Computed values

Compound, Space group, Method, ion-clamped dielectric constant (r²SCAN), experimental value
CsBiF₆ (caesium hexafluorobismuthate), R3̄, r2SCAN, 2.07, -
CaMgF₄, I4₁/a, r2SCAN, 2.08, -
ordered In₀.₅Ga₀.₅Se, Pm, r2SCAN, 7.07, -
Li₃AuO₃, P4₂/mnm, r2SCAN, 4.04, -
LiBH₄ (lithium tetrahydroborate), Cmc2₁, r2SCAN, 2.45, -
NaAgC2, P4/mmm, r2SCAN, 3.88, -
BaLu₂O₄, Cmcm, r2SCAN, 4.09, -
Na₂CuAlAs₂, Pccm, r2SCAN, 8.84, -
Na₂CaSbH, P4/mmm, r2SCAN, 7.04, -
elpasolite Cs2NaLaBr6, Fm-3m, r2SCAN, 2.91, -
LiBO₂ (lithium metaborate), Pna2₁, r2SCAN, 2.79, -
CsKCa₂F₆, Imm2, r2SCAN, 2.15, -
chalcopyrite CuGaS2, I-42d, r2SCAN, 7.33, electronic permittivity = 6.15 (298 K)
YHS, P6₃/mmc, r2SCAN, 7.01, -
Li₃AlP₂, Ibam, r2SCAN, 6.21, -
NaBF4, P-4, r2SCAN, 1.74, -
NaBC, P6₃/mmc, r2SCAN, 7.79, -
Cs₂HgZnF₆, Fm3̄m, r2SCAN, 2.82, -
Li2AuCl3, P2/c, r2SCAN, 3.54, -
KBe₂H₅, C2, r2SCAN, 2.75, -
Tl₂SiCl₆, P6₃mc, r2SCAN, 3.80, -
Na₂Be₄SiP₂, I4/mmm, r2SCAN, 11.99, -
CaBe₂F₆, P2, r2SCAN, 1.97, -
barite-type barium fluoroberyllate, -, r2SCAN, 2.21, -